DFT results

* thermal ALD of Ru on Ru(0001) from RuF5, then CH3OH, doses: 10 Pa for 2 s then 100 Pa for 10 s, with 5 s purges: a mean-field microkinetic model on r2SCAN+rVV10//rev-vdW-DF2 (worse than guessing on published processes) (remark: this model missed its lab check; no growth of Ru; that may be false, as this functional puts deposition too far uphill) net Ru atom uptake per ALD cycle at 100 °C 0.00 atoms/nm²
* RuSi growth by thermal ALD on CsCl-type RuSi(110) with Ru/Si termination (RuF5 pulsed first, SiH4 second), doses: 10 Pa for 2 s then 100 Pa for 10 s, with 5 s purges: a mean-field microkinetic model on RPBE//rev-vdW-DF2 (worse than guessing on published processes) (remark: this model missed its lab check; some by-products' volatility is assumed; saturation is unsure, as dense layers rebuild the surface; no growth of RuSi; that may be false, as this functional puts deposition too far uphill) net Ru atom uptake per ALD cycle at 100 °C 0.00 atoms/nm², net Si atom uptake per ALD cycle at 100 °C 0.00 atoms/nm²